DFT results

With r2SCAN+rVV10, we obtain for a surface Rh atom (bonded to 9 Rh, and to N of the adsorbate; 0.1 Å above the adsorbate-free surface's top heavy atom) beside intact adsorbed NH3 on bare Rh(111) slab (adsorption density 1.01 nm⁻²) a shortest bond length Rh-Rh of 2.70 Å, a longest bond length Rh-Rh of 2.72 Å and a bond length Rh-N (to the adsorbate) of 2.13 Å.